Calculated properties

Compound, Symmetry, Case, Functional, Remark, Result
Ga2O3, -, "Sn migration by the interstitial mechanism, β-phase, charge +2", CCSD(T) embedded in RPA+, this method missed its lab check, migration barrier (along [0 1 0]) 1.12 eV
Ga4ZnAs4S, R3m, "substitutional Mg on the Ga site, Wyckoff position 3a at (0, 0, 0.4), chemical potentials most favourable to the defect", r2SCAN with HSE06 band edges, -, formation energy with Fermi level at valence band top (charge 0) 0.98 eV; formation energy with Fermi level at valence band top (charge -1) 1.01 eV
BiY3O3, C2/m, "missing O atom, atomic position 4i: 0.34, 0, 0.99", r2SCAN with HSE06 band edges, further charges may be stable, zero phonon line (electron capture at charge 0) 0.42 eV; relaxation energy (electron capture at charge 0) 0.38 eV; mean phonon energy (electron capture at charge 0) 28 meV; lower bound on the Huang Rhys factor (electron capture at charge 0) 13.6; classical barrier to nonradiative capture (electron capture at charge 0) 0.00 eV
ScPdGa, Pnma, "(100) surface, ending in half a plane of Sc over Sc", DFT-r2SCAN, -, work function 2.7 eV
(11-20)-oriented SnCuEr3S7 surface, P6_3, "terminated by a half layer of Cu2Sn2S2, with ErS2 beneath, from the bulk band edges", DFT-r2SCAN, 4f levels left out, ionization energy 6.0 eV
(GdxLa1−x)2CuO4 (x = 0.625), I4/mmm, randomly mixed alloy, DFT-HSE06, -, calculated band gap 2.4 eV
chalcopyrite Ga2AsP, I-42d, "neutral P vacancy, P-rich", DFT-r2SCAN, -, formation energy 3.9 eV
2H-WS2, -, pair made of substitutional N on the S site and a missing S atom, DFT-r2SCAN, -, transition level above valence band (+1/0) 0.17 eV; transition level above valence band (0/-1) 0.29 eV
Cu2ZnSiS4, Pc, "N on S's site, site 2a at 0.16 0.17 0.5, in the growth that favours it most", r2SCAN with HSE06 band edges, further charges may be stable, formation energy with Fermi level at valence band top (charge 0) 2.49 eV; formation energy with Fermi level at valence band top (charge -1) 3.21 eV
(110)-oriented In5Ru4La9 surface, I4/mmm, "In-terminated, with 2 Ru beneath", DFT-r2SCAN, -, tensile surface stress averaged over directions 0.6 N/m
La2Mn2O3Se2, I4/mmm, "neutral La vacancy, La-rich", DFT-r2SCAN, -, formation energy 8.4 eV
Sb2S3, C2/m, "interstitial H, in the growth that favours it most", r2SCAN+rVV10 with HSE06 band edges, -, formation energy with Fermi level at valence band top (charge +1) -0.01 eV; formation energy with Fermi level at valence band top (charge -1) 2.40 eV
Zn4CdSe5, I-4m2, Zn self-interstitial, r2SCAN with HSE06 band edges, further charges may be stable, transition level above valence band (+2/0) 1.77 eV; transition level below conduction band (+2/0) 0.34 eV
Ba4Mn3ScO12, R-3m, "(01-12) surface, ending in BaO over Ba", DFT-r2SCAN, -, surface energy 1.0 J/m²
(001)-oriented MnCs4As2S8 surface, P-1, "Cs-terminated, with MnS beneath", r2SCAN+rVV10, -, moment within spheres of topmost atoms (Mn) 4.18 μB
cubic quadruple perovskite Mn7CaO12, -, "neutral missing O atom, under oxygen-rich conditions", r2SCAN+U, -, formation energy 3.2 eV